HfPbO3 in P4mm; PBEsol; E_f: -2.7 eV per atom
NiBr2, ultrathin sheet; LDA; maximum local spin moment: 1.340 μ_B
CoNiSi in Pnma; WC; density of electronic states g(E) within roughly 0.4 eV on either side of the Fermi level: 0.703 states/eV per atom
ordered In0.5Ga0.5Se, ultrathin sheet, double layer, interlayer rotation 180°, Se–Se eclipsed across the interface; PBE+D3; theoretical bandgap energy: 1.2 eV
ScN in Fm-3m; PBE; density of electronic states g(E) within roughly 0.4 eV on either side of the Fermi level: 0.038 states/eV per atom
wurtzite GaSb in P6_3mc; r2SCAN; mean atomic volume: 29 Å³ per atom
GaInPAs in Pmm2; MACE-MPA-0 (machine-learned potential); E_f: -0.3 eV per atom
GeSnSSe in P4/mmm; PET-OMat-S (machine-learned potential); mean atomic volume: 24 Å³ per atom
Cu3PtNiIr in P3m1, (1,1) superlattice; r2SCAN; theoretical bandgap energy: 0.0 eV
SnTaSrBaO6 in P4mm, (1,1) superlattice; r2SCAN; mean atomic volume: 14 Å³ per atom
PdFePtNi in Pmmm; revPBE; density of electronic states g(E) within roughly 0.4 eV on either side of the Fermi level: 0.903 states/eV per atom; electron spin polarization in an energy window around E_F: -53.71 %; maximum local spin moment: 3.224 μ_B
ordered SnS0.25Se0.75 in Pm; rev-vdW-DF2; mean atomic volume: 27 Å³ per atom
ordered Nb3Al0.5Ga0.5 in P-4m2, (2,2) superlattice; PBEsol; volumetric mass density: 8.061 g/cm^3; mean distance to the closest neighbouring atom: 2.624 Å; lattice parameter along the a axis: 5.133 Å; lattice parameter c: 10.23 Å; average distance between Ga and its 12 nearest neighbours: 2.867 Å; average distance between Al and its 12 nearest neighbours: 2.865 Å
In2Ga2P2BiSb in P3m1, (1,1) superlattice; PET-MAD-S 1.6 (machine-learned potential); mean atomic volume: 28 Å³ per atom
HfSTe, sheet; PBE+D3(BJ); E_f: -1.1 eV per atom
MoSe2, ultrathin sheet; rev-vdW-DF2; E_f: -0.6 eV per atom
Sn2MgI6 in P-31m; PBEsol+D3(BJ); effective mass of electrons: 0.26 m_e
AsSI in Pnma; r2SCAN+D3(BJ); mean atomic volume: 27 Å³ per atom
Co4Fe2ZnAl in P4/mmm, (1,1) superlattice; PBEsol; mean atomic volume: 11 Å³ per atom
ordered NiSi0.25Ge0.75 in Pm; r2SCAN; mean atomic volume: 13 Å³ per atom